{"compound": "PtNi2Ge4", "space_group": "R-3m", "system": "-2.4% biaxial strain in the (0001) plane", "method": "hybrid DFT (HSE06)", "theoretical Eg [eV]": 0.00}
{"compound": "Zr2WSi2", "space_group": "P4/mbm", "method": "LDA+SOC", "near-Fermi-level density of states (DOS, window half-width ≈ 0.2 eV) [states/eV per atom]": 0.291}
{"compound": "Ag2BiF8", "space_group": "C2/m", "method": "r2SCAN+D3(BJ)", "V/N [A^3/atom]": 15.0}
{"compound": "CaPbSn4", "space_group": "Immm", "method": "vdW-DF2", "remark": "doubtful: it includes the strain energy of another functional's geometry", "ΔEf [eV atom⁻¹]": -0.03}
{"compound": "TiAg", "space_group": "Pm-3m", "method": "DFT-PBEsol", "K0 [GPa]": 125}
{"compound": "SrCaRu2O6", "space_group": "P4/mmm", "method": "r2SCAN+SOC", "near-Fermi-level density of states (DOS, window half-width ≈ 0.2 eV) [states/eV per atom]": 0.227, "maximum local spin moment [μ_B]": 1.471, "maximum absolute site-resolved orbital moment m_orb [μ_B]": 0.009}
{"compound": "MnRh2Pb4", "space_group": "P4/mmm", "method": "DFT-PBEsol", "remark": "not the ground state", "near-Fermi-level density of states (DOS, window half-width ≈ 0.4 eV) [states/eV per atom]": 0.696, "highest Γ-point phonon frequency of the simulation cell [cm^-1]": 153.2, "maximum local spin moment [μ_B]": 3.783}
{"compound": "ZnSiP2 (zinc silicon phosphide)", "space_group": "Pna2_1", "system": "-1.5% uniaxial strain along [100]", "experimental value": "unstrained ZnSiP2 (I-42d): refractive index = 3.06 (at 900 nm, in the basal plane, 300 K)", "method": "r2SCANh", "onset energy of strong light absorption (abs. coeff. 10/μm) [eV]": 3.480, "reflectance R at λ = 589 nm [%]": 27.50, "optical constant n at 589 nm": 3.205, "extinction coefficient at 589 nm": 0.000, "optical constant n at 193 nm": 2.174, "extinction coefficient at 193 nm": 2.814}